Formula & Space group & Theory & Principal EFG component V$_{zz}$ at the Ir site [×10²¹ V/m²] & EFG asymmetry parameter η at the Ir site & Ir quadrupolar coupling magnitude [MHz] & Highest Ir NQR frequency [MHz] \\
\hline
tetragonal V-Rh-Ir-Ga compound VRhIrGa & I-4m2, tetragonal & DFT-r2SCAN & 8.06 & 0.03 & 159 & 79.5 \\